First-principles data

Task: estimate the DFT (r2SCAN) result for Zr6NiGa2 (P-62m).
Answer: states at the Fermi level per eV per atom of its element (Zr 4d) 1.20, states at the Fermi level per eV per atom of its element (Ni 3d) 0.37, states at the Fermi level per eV per atom of its element (Ga 4s) 0.022 and states at the Fermi level per eV per atom of its element (Ga 4p) 0.34

Task: estimate the DFT (r2SCAN) result for Hf7P4 (C2/m).
Answer: states at the Fermi level per eV per atom of its element (Hf 5d) 0.59 and states at the Fermi level per eV per atom of its element (P 3p) 0.064

Q: What does DFT (r2SCAN) give for La2Cu5Au5 (Pmmm)?
A: The states at the Fermi level per eV per atom of its element (La 5d) is 0.93, the states at the Fermi level per eV per atom of its element (La 4f) is 0.10, the states at the Fermi level per eV per atom of its element (Cu 3d) is 0.15 and the states at the Fermi level per eV per atom of its element (Au 5d) is 0.086.

Task: estimate the DFT (r2SCAN) result for YMg2Co (P-1).
Answer: states at the Fermi level per eV per atom of its element (Y 4d) 0.78 and states at the Fermi level per eV per atom of its element (Co 3d) 0.79

Q: What does DFT (r2SCAN) give for Y4ZnSeS2 (P2/m)?
A: The states at the Fermi level per eV per atom of its element (Y 4d) is 0.54, the states at the Fermi level per eV per atom of its element (Zn 3d) is 0.010, the states at the Fermi level per eV per atom of its element (Se 4p) is 0.064 and the states at the Fermi level per eV per atom of its element (S 3p) is 0.075.

Task: estimate the DFT (r2SCAN) result for Ta2V3Mn (R-3m).
Answer: states at the Fermi level per eV per atom of its element (Ta 5d) 0.23, states at the Fermi level per eV per atom of its element (V 3d) 0.41 and states at the Fermi level per eV per atom of its element (Mn 3d) 0.39

Task: estimate the DFT (r2SCAN) result for Li2PdH2 (I4/mmm).
Answer: states at the Fermi level per eV per atom of its element (Pd 4d) 0.079 and states at the Fermi level per eV per atom of its element (H 1s) 0.019

Q: What does DFT (r2SCAN) give for LaIr (Pnma)?
A: The states at the Fermi level per eV per atom of its element (La 5d) is 0.16, the states at the Fermi level per eV per atom of its element (La 4f) is 0.027 and the states at the Fermi level per eV per atom of its element (Ir 5d) is 0.25.